fluorinated wurtzite ZnO(10-10), with 11.9 F per nm², surface Zn atom (bonded to 2 O and F, and to I of the adsorbate; 1.1 Å below the adsorbate-free surface's top heavy atom) beside reacted SiH2I2 (split into FH2ISi (with F from the slab, with no bond to the surface) and I (on Zn)), coverage 0.75 per nm² by HSE06 ΔSCF on r²SCAN+rVV10 geometries (remark: its lab check passed, but had no case like this; the surface is metastable, as it has a lower form; other products may be lower) => zinc 2p3/2 core-electron binding energy shift (ΔCEBE) from the same level in the substrate 0.20 eV